First-principles data

Compound & Space group & Case & Theory & Remark & Result \\
\hline
As1 C2 P1 V4 & P-6m2 & (1,1) superlattice & DFT (PBEsol) & - & volume 11.2 Å³ per atom \\
Cd1 S1 Se1 Zn1 & Pmm2 & (1,1) superlattice & DFT (PBE) & - & hole mass (harmonic mean over directions) 0.244 m_e \\
BaTiO3 & Amm2 & - & DFT (PBEsol) & doubtful & hole mass (harmonic mean over directions) 1.155 m_e \\
1T-hafnium disulfide & P-3m1 & - & PET-OMat-S+D3(BJ) (machine-learned potential) & - & volume 21.5 Å³ per atom \\
GaAlCO & P3m1 & - & MACE-MPA-0 (machine-learned potential) & - & elastic constant C44 52.42 GPa \\
TiSe2 & - & sheet, two layers, parallel, Se over a deeper Se & r²SCAN+D3(BJ) & - & work function 5.45 eV \\
ordered Zn0.5Hg0.5S & Pmn21 & - & DFT (PBEsol) & - & energy of formation -0.47 eV per atom \\
Ga1 In1 S1 Se1 & - & free-standing 2D crystal & HSE06+D3(BJ) & doubtful & ionization potential 6.85 eV \\